Crystal	System	Theory	Remark	(+2/+1) charge transition level above the VBM of monolayer WSe₂ [eV]	(+1/0) charge transition level above the VBM of monolayer WSe₂ [eV]
O vacancy with added 2 H near the interface of amorphous HfO2 on monolayer WSe2	within non-crystalline HfO₂, 2.0 Å from interface no. 1	HISS	one site in one model; one charge is only metastable; the same calculation in HSE06 missed its lab check	2.64	-0.23